[DFT (r2SCAN)] Ta₅Se₂ (No. 139): Tc (μ* = 0.10) = 7.0 K, Tc (μ* = 0.16) = 4.3 K
[r2SCAN with spin–orbit coupling] Ag₂MgSnSe₄ (No. 121) (remark: The undoped crystal's own electrons and holes change the coefficient by 10 μV/K or more up to 10¹⁸ per cm³ at 600 K and up to 10¹⁹ at 900 K, and the second set's often at heavier doping and lower temperature too. Those values, of which some even have their sign reversed, hang on the gap, and on giving electrons and holes the same relaxation time. r2SCAN usually makes a gap too narrow. HSE06 gives these bands a gap of 0.97 eV): intrinsic carrier concentration at 300 K = 1e+15 cm^-3, intrinsic carrier concentration at 600 K = 2.7e+17 cm^-3, intrinsic carrier concentration at 900 K = 2.5e+18 cm^-3
[DFT (r2SCAN)] Cu₂ZnSnSe₂S₂ (No. 42): energy above the ground-state hull = 21 meV per atom, energy of cohesion = 3.45 eV/atom, ρ_calc = 5.17 g/cm³, SOC-corrected formation energy = -0.512 eV/atom
[DFT (r2SCAN)] La₄O₄S₃ (No. 38), 600 K: frequency at 50% cumulative lattice thermal conductivity = 54 1/cm, frequency at 90% cumulative lattice thermal conductivity = 216 1/cm